Calculated properties

r2SCAN meta-GGA predicts that NaPd₂PtSi₂ (space group No. 44) has an interband ε2 (3 eV) of 9.1 and an interband ε2 (5 eV) of 6.3.

r2SCAN meta-GGA predicts that Y8As3PSe4 (space group R-3m) has an interband ε2 (3 eV) of 5.9 and an interband ε2 (5 eV) of 8.0.

r2SCAN meta-GGA predicts that CaRh₆SiP₃ (space group No. 187) has an interband ε2 (0.5 eV) of 46, an interband ε2 (0.75 eV) of 36, an interband ε2 (1 eV) of 26, an interband ε2 (1.25 eV) of 21, an interband ε2 (1.5 eV) of 20 and an interband ε2 (2 eV) of 22.

r2SCAN meta-GGA predicts that Mg₆Ga₅Sn (space group No. 65) has an interband ε2 (3 eV) of 14 and an interband ε2 (5 eV) of 2.1.

r2SCAN meta-GGA predicts that Mg2BiSe (space group R-3m) has an interband ε2 (3 eV) of 3.3 and an interband ε2 (5 eV) of 10.

r2SCAN meta-GGA predicts that Zr₃IrGa₃ (space group No. 63) has an interband ε2 (3 eV) of 12 and an interband ε2 (5 eV) of 8.8.

r2SCAN meta-GGA gives MgPd₂Al (space group No. 225) an interband ε2 (3 eV) of 4.9 and an interband ε2 (5 eV) of 5.9.

r2SCAN meta-GGA predicts that ZrTiB₄ (space group No. 71) has an interband ε2 (0.5 eV) of 30, an interband ε2 (0.75 eV) of 35, an interband ε2 (1 eV) of 36, an interband ε2 (1.25 eV) of 33, an interband ε2 (1.5 eV) of 28 and an interband ε2 (2 eV) of 22.

r2SCAN meta-GGA predicts that Nd₂MoC₂ (space group No. 136) has an interband ε2 (0.5 eV) of 35, an interband ε2 (0.75 eV) of 39, an interband ε2 (1 eV) of 39, an interband ε2 (1.25 eV) of 25, an interband ε2 (1.5 eV) of 22 and an interband ε2 (2 eV) of 14.

r2SCAN meta-GGA gives TiPd₁₄In (space group No. 123) an interband ε2 (3 eV) of 12 and an interband ε2 (5 eV) of 5.6.

r2SCAN meta-GGA predicts that ErOsB₂ (space group No. 62) has an interband ε2 (3 eV) of 13 and an interband ε2 (5 eV) of 9.8.

r2SCAN meta-GGA predicts that La₂Pd₂Zn₁₅ (space group No. 166) has an interband ε2 (0.5 eV) of 126, an interband ε2 (0.75 eV) of 84, an interband ε2 (1 eV) of 57, an interband ε2 (1.25 eV) of 35, an interband ε2 (1.5 eV) of 27 and an interband ε2 (2 eV) of 21.

r2SCAN meta-GGA gives YRu₂Ge₂ (space group No. 139) an interband ε2 (3 eV) of 9.2 and an interband ε2 (5 eV) of 8.2.

r2SCAN meta-GGA gives YPdCuSn (space group No. 216) an interband ε2 (0.5 eV) of 22, an interband ε2 (0.75 eV) of 13, an interband ε2 (1 eV) of 11, an interband ε2 (1.25 eV) of 23, an interband ε2 (1.5 eV) of 35 and an interband ε2 (2 eV) of 23.

r2SCAN meta-GGA gives La₂PtIn₈ (space group No. 123) an interband ε2 (3 eV) of 9.6 and an interband ε2 (5 eV) of 7.1.

r2SCAN meta-GGA gives Sc₃Au₂In (space group No. 123) an interband ε2 (3 eV) of 10 and an interband ε2 (5 eV) of 9.0.

r²SCAN+rVV10 predicts that RbPTeSe₃ (space group No. 12) has an interband ε2 (0.5 eV) of 4.2, an interband ε2 (0.75 eV) of 3.4, an interband ε2 (1 eV) of 2.8, an interband ε2 (1.25 eV) of 1.9, an interband ε2 (1.5 eV) of 1.7 and an interband ε2 (2 eV) of 1.1.

r2SCAN meta-GGA gives Pt₆CuZn₅ (space group No. 71) an interband ε2 (0.5 eV) of 38, an interband ε2 (0.75 eV) of 17, an interband ε2 (1 eV) of 15, an interband ε2 (1.25 eV) of 15, an interband ε2 (1.5 eV) of 15 and an interband ε2 (2 eV) of 16.

r2SCAN meta-GGA predicts that Ag4Au4Sb (space group I4/mmm) has an interband ε2 (0.5 eV) of 88, an interband ε2 (0.75 eV) of 54, an interband ε2 (1 eV) of 41, an interband ε2 (1.25 eV) of 34, an interband ε2 (1.5 eV) of 27 and an interband ε2 (2 eV) of 16.

r²SCAN+rVV10 gives NbRhTe5 (space group Cmcm) an interband ε2 (0.5 eV) of 40, an interband ε2 (0.75 eV) of 18, an interband ε2 (1 eV) of 19, an interband ε2 (1.25 eV) of 19, an interband ε2 (1.5 eV) of 17 and an interband ε2 (2 eV) of 13.

r2SCAN meta-GGA predicts that La₂Ir₃Si₅ (space group No. 72) has an interband ε2 (0.5 eV) of 68, an interband ε2 (0.75 eV) of 35, an interband ε2 (1 eV) of 24, an interband ε2 (1.25 eV) of 25, an interband ε2 (1.5 eV) of 18 and an interband ε2 (2 eV) of 13.

r²SCAN+rVV10 predicts that BaCuBi2 (space group Cmcm) has an interband ε2 (3 eV) of 12 and an interband ε2 (5 eV) of 7.7.

r2SCAN meta-GGA gives Y3Mg2Ir3Zn (space group Amm2) an interband ε2 (0.5 eV) of 36, an interband ε2 (0.75 eV) of 40, an interband ε2 (1 eV) of 36, an interband ε2 (1.25 eV) of 38, an interband ε2 (1.5 eV) of 34 and an interband ε2 (2 eV) of 23.

r2SCAN meta-GGA gives IrGaGe (space group No. 216) an interband ε2 (0.5 eV) of 36, an interband ε2 (0.75 eV) of 38, an interband ε2 (1 eV) of 34, an interband ε2 (1.25 eV) of 25, an interband ε2 (1.5 eV) of 12 and an interband ε2 (2 eV) of 7.3.